Calculated properties

At the r²SCAN level, H at the coincidence interface of Ir(111) with β-Si3N4(0001) (most stable site, one solute atom per 1.60 nm², matched at 25:3 surface cells, rotated by 30°, Si3N4 strained by 3.2% and 3.2%) (remark: an idealized interface, with no sites tried inside the Si3N4) shows a shortest H-N distance from the solute of 1.04 Å, a Bader charge of the H solute of 0.38 e and a Voronoi volume of the H solute of 9.3 Å³.